Computed values

Task: estimate the PBE0-D3(BJ) result for gaseous TaO(NEtMe)3.
Answer: electric dipole moment 3.74 D, E_HOMO -5.84 eV, theoretical HOMO–LUMO gap 5.49 eV, zero-point vibrational energy 876.7 kJ/mol, standard molar entropy at 298 K 623 J/(mol K) and harmonic frequency of the strongest IR band 2988 cm⁻¹

Q: What does scalar-relativistic r2SCAN give for a single gas-phase pair of neutral Nb and Cd atoms (lowest electronic state found, positive when Cd carries the partial positive charge)?
A: The dipole moment at R = 2.2 Å is -0.47 D, the dipole moment at R = 2.4 Å is 0.16 D, the dipole moment at R = 2.6 Å is 0.48 D and the dipole moment at R = 2.8 Å is -0.82 D.

Task: estimate the rev-vdW-DF2 result for gaseous Ti(C6H8N)(NMe2)2Cl (C6H8N has SMILES Cc1ccc(C)[n-]1) (from the crystal with space group P21/c, 4 formula units per primitive cell).
Answer: dipole moment μ 4.13 D, average Ti–Cl bond length 2.294 Å, average Ti–N bond length 2.032 Å and average Ti–C bond length 2.409 Å

Q: What does ωB97X-D3(BJ) give for gaseous Ru(OSi(NH2)3)(dmpd) (dmpd: 2,4-dimethylpentadienyl)?
A: The dipole moment μ is 3.11 D.

Task: estimate the PBE0-D3(BJ) result for gaseous RuHF5 (remark: a species has a lower, rearranged form).
Answer: electric dipole moment 1.34 D, E_HOMO -10.49 eV, theoretical HOMO–LUMO gap 4.12 eV, zero-point vibrational energy 50.9 kJ/mol, standard molar entropy at 298 K 375 J/(mol K) and harmonic frequency of the strongest IR band 727 cm⁻¹

Q: What does ωB97M-V without VV10//ωB97X-D3(BJ) give for gaseous TiCl(OMe)2 (name: chlorodimethoxotitanium)?
A: The μ is 3.74 D.

Task: estimate the ωB97M-V without VV10//ωB97X-D3(BJ) result for gaseous PbS (name: lead monosulfide).
Answer: μ 4.19 D

Task: estimate the PBE0-D3(BJ) result for gaseous NbF.
Answer: electric dipole moment 2.78 D, E_HOMO -5.20 eV, theoretical HOMO–LUMO gap 2.87 eV, zero-point vibrational energy 3.9 kJ/mol, standard molar entropy at 298 K 248 J/(mol K) and harmonic frequency of the strongest IR band 654 cm⁻¹

Task: estimate the rev-vdW-DF2 result for gaseous Ti2(OiPr)6Cl2 (from the crystal with space group P43212, 4 formula units per primitive cell).
Answer: dipole moment μ 4.42 D, lowest harmonic frequency 15 cm⁻¹, average Ti–Cl bond length 2.302 Å, average Ti–O bond length 1.913 Å and mean bridged Ti-Ti distance 3.245 Å

Q: What does scalar-relativistic r2SCAN give for a single gas-phase pair of neutral Ca and Lu atoms (lowest electronic state found, positive when Lu carries the partial positive charge)?
A: The dipole moment at R = 0.3 Å is -0.69 D, the dipole moment at R = 0.35 Å is -2.22 D, the dipole moment at R = 0.4 Å is -0.18 D, the dipole moment at R = 0.45 Å is -1.12 D, the dipole moment at R = 0.5 Å is -1.34 D and the dipole moment at R = 0.6 Å is -0.63 D.

Q: What does PBE0-D3(BJ) give for gaseous W(O)HBr3?
A: The electric dipole moment is 0.91 D, the E_HOMO is -8.15 eV, the theoretical HOMO–LUMO gap is 3.80 eV, the zero-point vibrational energy is 37.1 kJ/mol, the standard molar entropy at 298 K is 400 J/(mol K) and the harmonic frequency of the strongest IR band is 276 cm⁻¹.

Task: estimate the scalar-relativistic r2SCAN result for a single gas-phase pair of neutral Se and Mo atoms (lowest electronic state found, positive when Mo carries the partial positive charge).
Answer: dipole moment at R = 1.3 Å -0.85 D, dipole moment at R = 1.4 Å -0.58 D, dipole moment at R = 1.5 Å 0.00 D, dipole moment at R = 1.6 Å 0.44 D, dipole moment at R = 1.8 Å 1.88 D and dipole moment at R = 2 Å 2.84 D

Task: estimate the ωB97M-V without VV10//ωB97X-D3(BJ) result for gaseous Ta(OMe)5 (name: pentamethoxotantalum).
Answer: μ 0.96 D

Q: What does ωB97M-V without VV10//ωB97X-D3(BJ) give for gaseous Hf(CF3)(OMe)3 (name: trimethoxo(trifluoromethyl)hafnium)?
A: The μ is 5.18 D.

Task: estimate the ωB97M-V without VV10//ωB97X-D3(BJ) result for gaseous ScCl2(NHMe) (name: dichloro(methylamido)scandium).
Answer: μ 3.01 D

Task: estimate the ωB97M-V without VV10//ωB97X-D3(BJ) result for gaseous ScMe2(OH) (name: hydroxodimethylscandium).
Answer: μ 1.56 D